Compound; Space group; System; Theory; Remark; Result
CsBC; P-6m2; -; PET-OMat-S (machine-learned potential); without LO-TO splitting; top optical phonon 707 cm-1
WCu5; R32; -; DFT-PBEsol; without LO-TO splitting; top optical phonon 240 cm-1
AlBNP; P3m1; uniaxial [1-100] strain of -1%; DFT-PBEsol; without LO-TO splitting; top optical phonon 856 cm-1
Hf2Zr3Rh; R-3m; -; DFT-r2SCAN; -; volume 21.3 Å³/atom
InGa3Al2P2As4; P1; -; GFN1-xTB (tight binding); -; volume 23.0 Å³/atom
Pd3Pt3Cu2; Immm; -; DFT-HSE06; -; volume 14.2 Å³/atom
Ga2SbSe; P4/mmm; -; MS-B86bl; -; volume 22.0 Å³/atom
BaCaAuAg; Amm2; -; r2SCAN+SOC; -; "density of states within about 0.2 eV of the Fermi level 0.618 states/eV per atom; mean Fermi velocity 4.434 10⁵ m/s"
beta-InSe; P63/mmc; -0.5% uniaxial strain along [11-20]; PET-OMAD-S+D3(BJ) (machine-learned potential); -; volume 27.4 Å³/atom
BeSnSb2; I-42d; -; DFT-HSE06; -; calculated smallest direct gap 0.831 eV
Sr3PBr3; Pm-3m; fixed Ca3PBr3 cell; DFT (LDA); -; calculated band gap 0.67 eV
ordered GaP0.25As0.75; P-4m2; -; DFT-PBEsol; -; volume 22.0 Å³/atom